Simulation summary

[HSE06 on r2SCAN geometries] InGaZnO4 (amorphous), O atom (bonded to 1 Ga and 2 Zn; 3.64 Å from the defect) at an O vacancy (charge +2; the missing O was bonded to 2 In and 2 Zn; nearest metals Zn at 2.2 Å, In at 2.3 Å, In at 2.4 Å, Zn at 2.5 Å and Zn at 3.4 Å) (remark: such values missed their lab check; a learned potential made the glass): NQCC C_Q for ¹⁷O = 5.26 MHz